{"compound": "defect chalcopyrite HgIn2Te4", "system": "Zn_In defect", "method": "the study of a defect (r2SCAN+rVV10, against HSE06's band edges)", "ΔE_f of the defect at midgap under optimal growth conditions for its formation [eV]": 0.26}
{"compound": "HgCd2O3", "space_group": "R-3m", "system": "K on Hg's site", "method": "the study of a defect (r2SCAN, against HSE06's band edges)", "ΔE_f of the defect at midgap under optimal growth conditions for its formation [eV]": 2.59, "defect formation energy E_f (most stable site, E_F at mid-gap, growth conditions favoring the defect) [eV]": 2.59}
{"compound": "ZnAl2GeN4", "space_group": "I-42m", "system": "Mg_i defect", "method": "the study of a defect (r2SCAN, against HSE06's band edges, with one trapped carrier's self-interaction removed)", "ΔE_f of the defect at midgap under optimal growth conditions for its formation [eV]": 4.66, "ΔE_f of the interstitial (E_F at mid-gap, μ of the pure element) [eV]": 3.06}
{"compound": "skutterudite cobalt triarsenide", "system": "Cu_i defect", "method": "the study of a defect (r2SCAN, against HSE06's band edges)", "ΔE_f of the defect at midgap under optimal growth conditions for its formation [eV]": 2.33, "ΔE_f of the interstitial (E_F at mid-gap, μ of the pure element) [eV]": 2.33}
{"compound": "LiAlCl4", "space_group": "P21/c", "system": "interstitial H", "method": "the study of a defect (r2SCAN, against HSE06's band edges)", "ΔE_f of the defect at midgap under optimal growth conditions for its formation [eV]": 2.34}
{"compound": "La3Ga5O12", "space_group": "Ia-3d", "system": "Pd on Ga's site", "method": "the study of a defect (r2SCAN, against HSE06's band edges)", "ΔE_f of the defect at midgap under optimal growth conditions for its formation [eV]": 0.93, "defect formation energy E_f (most stable site, E_F at mid-gap, growth conditions favoring the defect) [eV]": 0.93}
{"compound": "chalcopyrite CdSnP2", "space_group": "I-42d", "system": "Na on Cd's site", "method": "the study of a defect (r2SCAN, against HSE06's band edges)", "ΔE_f of the defect at midgap under optimal growth conditions for its formation [eV]": 1.24}
{"compound": "wurtzite aluminum nitride", "system": "Fe_Al defect", "method": "the study of a defect (r2SCAN, against HSE06's band edges)", "ΔE_f of the defect at midgap under optimal growth conditions for its formation [eV]": 1.44}